Task: estimate the r²SCAN result for hexagonal Co$_3$Nb$_2$Sn(10$\bar{1}$0) surface in P6$_3$/mmc, No. 194 (8.6 Å thick).
Answer: vacuum work function 4.21 eV

Task: estimate the MVS result for a two-dimensional (2D) nanosheet of monoclinic Se$_2$Te$_6$TiZr$_3$ in P2/m, No. 10 (1L).
Answer: vacuum work function 5.19 eV

Task: estimate the DFT-LDA result for a neutral Cl vacancy (V$_{\mathrm{Cl}}$) in a sheet of AsClSe (36-atom supercell) (remark: doubtful: the smearing may have much effect on the result).
Answer: vacuum work function 5.36 eV

Task: estimate the r2SCAN+SOC result for monoclinic Ba$_2$MgSr$_8$(110) surface in C2/m, No. 12 (18.2 Å thick).
Answer: vacuum work function 2.38 eV